{"formula": "Ir2Y7S2", "sg": "No. 44", "xc": "r2SCAN", "shortest Y–Ir distance [Å]": 2.80, "shortest Y–S distance [Å]": 2.88}
{"formula": "Sn2NbTi3", "sg": "No. 164", "xc": "r2SCAN", "shortest Ti–Sn distance [Å]": 2.75, "shortest Ti–Nb distance [Å]": 2.86}
{"formula": "Ni2La2Te", "sg": "No. 187", "xc": "r2SCAN+rVV10", "minimum Ni–Ni interatomic distance [Å]": 2.40, "shortest La–Ni distance [Å]": 3.06, "shortest La–Te distance [Å]": 3.31}
{"formula": "Zn3Hf", "sg": "No. 166", "xc": "r2SCAN", "minimum Zn–Zn interatomic distance [Å]": 2.71, "shortest Hf–Zn distance [Å]": 2.77}
{"formula": "Ba2AlSnSe5", "sg": "Cmc21", "xc": "r2SCAN+rVV10", "shortest Al–Se distance [Å]": 2.35, "shortest Sn–Se distance [Å]": 2.66, "shortest Ba–Se distance [Å]": 3.22}
{"formula": "AuRb3Te2", "sg": "No. 167", "xc": "r2SCAN+rVV10", "shortest Au–Te distance [Å]": 2.60, "shortest Rb–Te distance [Å]": 3.61}
{"formula": "SnIn6La", "sg": "No. 65", "xc": "r2SCAN", "minimum In–In interatomic distance [Å]": 2.92, "shortest In–Sn distance [Å]": 3.11, "shortest La–In distance [Å]": 3.32}
{"formula": "Al2Ir2Ba", "sg": "No. 129", "xc": "r2SCAN", "shortest Ir–Al distance [Å]": 2.48, "shortest Ba–Ir distance [Å]": 3.36}
{"formula": "Na2MgSe2", "sg": "Ibam", "xc": "r2SCAN+rVV10", "shortest Mg–Se distance [Å]": 2.56, "shortest Na–Se distance [Å]": 2.86}
{"formula": "ordered Sr0.5Ca0.5H2", "sg": "No. 62", "xc": "r2SCAN", "shortest Ca–H distance [Å]": 2.21, "shortest Sr–H distance [Å]": 2.42}
{"formula": "C11H17Cl3O4", "sg": "P21", "xc": "r2SCAN+rVV10", "shortest H–O distance [Å]": 0.99, "shortest C–H distance [Å]": 1.09, "shortest C–O distance [Å]": 1.22, "shortest C–Cl distance [Å]": 1.76}
{"formula": "NiFeTa", "sg": "No. 74", "xc": "r2SCAN", "minimum Fe–Fe interatomic distance [Å]": 2.37, "minimum Ni–Ni interatomic distance [Å]": 2.40, "shortest Ta–Ni distance [Å]": 2.79}